Simulation summary

## Ag3TeSe (R32)
r²SCAN results
remark: metallic, and in good metals electrons carry most of the heat
bulk/shear modulus ratio: 3.30
longitudinal sound velocity: 3.12 km/s
transverse acoustic velocity: 1.45 km/s
mean sound velocity v$_{m}$: 1.63 km/s
Θ$_{D}$: 169 K
minimum lattice thermal conductivity: 0.41 W/(m·K)

## tetragonal Lu$_{2}$CuO$_{4}$ (I4/mmm)
r2SCAN+U results
average Bader volume of Lu: 11.7 Å^3
average Bader volume of Cu: 10.8 Å^3
average Bader volume of O: 12.0 Å^3

## orthorhombic Hf$_{3}$Cu$_{4}$Ge$_{4}$ (Immm)
r²SCAN results
(ρλ)_max (worst transport axis): 21.3 ×10⁻¹⁶ Ω m²

## hexagonal Nb$_{2}$Fe$_{3}$Si (P6$_{3}$/mmc)
r²SCAN results
magnetic moment: 0.00 μB per atom

## monoclinic Ag$_{2}$SbAsTe$_{4}$ (P2/m)
r2SCAN+rVV10 results
silver 4d density of states at the Fermi energy per eV per silver atom: 0.068
antimony 5s density of states at the Fermi energy per eV per antimony atom: 0.14
antimony 5p density of states at the Fermi energy per eV per antimony atom: 0.13
arsenic 4s density of states at the Fermi energy per eV per arsenic atom: 0.032
arsenic 4p density of states at the Fermi energy per eV per arsenic atom: 0.26
tellurium 5s density of states at the Fermi energy per eV per tellurium atom: 0.012

## monoclinic PdTeO$_{3}$ (C2/m)
r2SCAN+rVV10 results
m* of holes at 14° from the normal to (100): 1.2 m₀
m*$_{h}$,b: 2.3 m₀
hole effective mass at 14° from the c axis: 3.6 m₀

## Rb3DyV2O8 (P-3m1)
r²SCAN results
remark: 4f levels left out
formation energy relative to the convex hull: 0.0 meV atom⁻¹
calculated density: 4.41 g cm⁻³

## tetragonal Rb$_{2}$ZnSnSe$_{4}$ (I$\bar{4}$2m)
r2SCAN+rVV10 results
splitting of the top two valence bands: 0.00 eV

## Ca3Ga2Bi4 (C2/c)
r2SCAN+rVV10 results
calcium 3d density of states at the Fermi energy per eV per calcium atom: 0.016
gallium 4s density of states at the Fermi energy per eV per gallium atom: 0.028
gallium 4p density of states at the Fermi energy per eV per gallium atom: 0.008
bismuth 6s density of states at the Fermi energy per eV per bismuth atom: 0.002
bismuth 6p density of states at the Fermi energy per eV per bismuth atom: 0.028

## orthorhombic AlSbSe$_{3}$ (Cmc2$_{1}$)
r2SCAN+rVV10 results
remark: elastically unstable
calculated density: 4.65 g cm⁻³

## monoclinic La$_{6}$As$_{5}$S (C2/m)
r2SCAN+rVV10 results
hyperbolic spectral bandwidth Δ(ħω): 0.00 eV
mean ε2 over 800–2500 nm (interband only, no Drude term): 0.81

## orthorhombic Sr$_{2}$ZnMoN$_{4}$ (Pmmn)
r²SCAN results
average Bader volume of Sr: 17.7 Å^3
average Bader volume of Zn: 12.5 Å^3
average Bader volume of Mo: 12.0 Å^3
average Bader volume of N: 16.5 Å^3